DFT results

| crystal | symmetry | system | theory | remark | result |
|---|---|---|---|---|---|
| CaIrSn | - | (100)-oriented film, ca. 11 Å thick, in the ordered crystal's own setting, outermost Ca sites occupied by Sr | rMS-RPBEl | - | WF 2.8 eV |
| (110) IrRh surface | #59 | 4.4 Å thick | r2SCAN meta-GGA | - | average nearest-neighbor distance 2.613 Å; slab thickness d between the centres of the outermost atoms 2.197 Å; shortest nearest-neighbor distance 2.584 Å |
| NaICl$_2$ | #166 | - | GW (G₀W₀@r2SCAN) | - | computed maximum gap around the Fermi energy 4.159 eV; computed E$_{gap}$ (HOMO-LUMO) 4.159 eV |
| Sc$_2$GeN | #166 | Ge$_{\mathrm{N}}^{×}$, calculated in a cell of 28 atoms | TM | - | electronic DOS in a window of about ±0.4 eV centered on the Fermi energy 0.295 states/eV per atom |
| (110) MgRuRhSi surface | #216 | 12.6 Å thick | DFT (PBEsol) | - | WF 4.4 eV |
| HfZr$_2$Se$_2$Te$_4$ | #8 | - | r2SCAN+D3(BJ) | - | lattice parameter a 20.32 Å; cell parameter along the b axis 3.915 Å; lattice parameter c 6.617 Å; mass per unit volume 6.495 g/cm³; average nearest-neighbor distance 2.767 Å; ∠(a, c) of the conventional cell 90.39 degrees |
| 2H-MoTe2 | P63/mmc | Sn substituting for Mo, 1 in 8 | r2SCAN meta-GGA | doubtful: the moment doesn't fit the electron count, so bands are partly filled on this k-mesh | total spin moment per cell 0.634 Bohr magnetons; maximum spin magnetic moment on a single atom 0.172 Bohr magnetons |
| HfCo2Ga5 | I4/mmm | (100) surface, 7.8 Å film | r2SCAN meta-GGA | - | WF 4.5 eV |
| Pt$_2$CoPdNi$_{12}$ | #42 | - | PET-OMat-S (machine-learned potential) | - | formation energy 0.0 eV per atom |
| Sc$_2$Pd$_3$Au$_4$ | #12 | - | PET-OMAD-S (machine-learned potential) | - | bulk elastic modulus 154 GPa |
| (010) Ba$_3$Cu$_2$O$_5$ surface | #71 | 6.1 Å thick | BEEF-vdW | - | electron affinity χ 3.3 eV |
| ordered Ge$_{0.125}$Si$_{0.875}$ | #166 | Mg$_{\mathrm{Si}}$ (next to 6 Si), substituted fraction x = 1/28 | SG4 | - | electronic DOS in a window of about ±0.4 eV centered on the Fermi energy 0.489 states/eV per atom |
| Sc$_2$SbAsO$_8$ | #2 | - | HSE06 hybrid DFT | - | computed bandgap 3.9 eV |
| Ir$_3$RhAl$_4$ | #139 | Zn$_{\mathrm{Al}}$, substituted fraction x = 1/16 | MACE-MPA-0 (machine-learned potential) | - | substitution energy 1.2 eV |
| Cu2CrGaO4 | C2/m | Ni substituting for Cu, 1 in 8 | HSE06 hybrid DFT | doubtful: it includes the strain energy of another functional's geometry | substitution energy 0.0 eV |
| TiTaW6 | P4/mmm | - | DFT (PBEsol) | - | electronic DOS in a window of about ±0.4 eV centered on the Fermi energy 0.580 states/eV per atom |